DFT results

Pca2_1 HfO2 (100) slab in vacuum (6 cation layers), polar axis c, unpassivated 1×2 cell, 1 Zr replacing Hf in a 51 Å² cell, dopants in the surface layer of cations by r2SCAN+rVV10 (remark: this method missed its lab check) => segregation energy from the film's middle (negative if favorable) -0.150 eV per Zr